Calculated properties

HSE06 predicts that InTiNbO6 (space group P4_2nm) has a theoretical band gap of 3.66 eV. r2SCAN, with independent particles predicts that Zr3Ta2Si3O (space group P6_3/mcm) has an extinction coefficient κ of the film at a wavelength of 193 nm of 2.09, a film n at 193 nm of 2.16 and a thickness for OD 3 at 193 nm of 50 nm. a thermal average over PBEsol's bands (fitted to HSE06's, with spin-orbit coupling) predicts that NaSbTe2 (space group R-3m) (carriers: electrons) has a HSE06 conductivity effective mass of electrons of 0.183 m_e. Boltzmann equation in r2SCAN+rVV10 gives CuBe2AlTe4 (space group I-4) (temperature: 300) an average κ_lat (r2SCAN+vdW, 300 K) of 19.4 W/(m·K), a r2SCAN BTE phonon thermal conductivity κph in the direction of poorest heat conduction at 300 K of 18.05 W/(m·K), a κL,max/κL,min at 300 K (r2SCAN, BTE) of 1.11, an average phonon broadening relative to mode frequency at 300 K from the BTE with the r2SCAN functional of 0.74 % and a fraction of the phonon thermal conductivity carried by interband tunneling at 300 K (r2SCAN BTE) of 0.27 %. r²SCAN predicts that ScTi4C4O (space group P4/nmm) has a magnetization M of 0.00 μB/atom. HSE06 predicts that LiAl2O4H (space group R-3m) has a theoretical minimum vertical gap between the valence and conduction bands of 8.22 eV. r2SCAN+rVV10 gives AgAuHg (space group I4mm) a plasma frequency along the a axis of 8.67 eV, a ħω_p,b of 8.67 eV, a c-axis plasma frequency of 8.83 eV and a free-carrier plasma frequency along the direction where it is highest of 8.83 eV. HSE06 predicts that CaPt2SnO6 (space group P2/m) has a magnetization M of 0.00 μB/atom. r²SCAN gives Au2Al7N7 (space group P3m1) a formation energy from the elements of -1.30 eV/atom. r2SCAN+U gives CaCrP2O7 (space group P21/c) a theoretical band gap of 2.54 eV. PBEsol, with HSE06's band energies predicts that hexagonal GaTe (space group P63/mmc) (carriers: electrons) has a relative contribution of acoustic phonons to the resistivity for conduction electrons, to the nearest 5 per cent of 20 %, a HSE06 electron DOS effective mass of 0.60 m_e and a conduction-band valley factor of 3.1. HSE06 gives RbSc5Te8 (space group C2/m) a formation energy from the elements of -1.47 eV/atom.